Zr3TiC4 [Pm-3m], neutral Zr vacancy, 32-atom cell, from the pure elements by MACE-MPA-0 (machine-learned potential) -> defect formation enthalpy ΔHf 8.25 eV
HfZrSe2Te2 [P2/m, #10], free-standing 2D crystal, layer count 2 by PBE+D3(BJ) -> work function φ 4.94 eV